Calculated properties

Calculations on a Zn atom (neighbours O at 1.89, 1.90 and 2.12 Å; nearest metal In at 2.88 Å; 1.79 Å from the defect) at an O vacancy (charge +1; the missing O was bonded to 1 In and 2 Zn; nearest metals Zn at 1.8 Å, In at 2.0 Å, Zn at 2.3 Å, In at 3.1 Å and In at 3.6 Å) in In-Zn-O in the amorphous phase (In:Zn at. ratio 5:1) with HSE06 on r2SCAN geometries (remark: not checked against measurements; a learned potential made the glass; it may ionize in a larger cell; the isotropic part lacks core polarization; this form is never the stable one in HSE06) yield a ⁶⁷Zn Fermi contact coupling constant of 217 MHz, a ⁶⁷Zn hyperfine principal value (smallest in magnitude) of 206 MHz, a zinc-67 principal hyperfine parameter A of intermediate magnitude of 209 MHz and a largest-magnitude principal value of the ⁶⁷Zn hyperfine tensor of 236 MHz.

Calculations on C<sub>2</sub>H<sub>6</sub> on the clean bixbyite In<sub>2</sub>O<sub>3</sub>(111) surface (molecular adsorbate, areal density 0.56 nm⁻²) with r2SCAN+rVV10 yield a binding energy to the surface (negative if bound) of -0.44 eV.